[DFT-r2SCAN] RbGa₃O₅ in Pbcm: depth of the hole polaron level = 1.92 eV, self-trapping energy for holes = 0.77 eV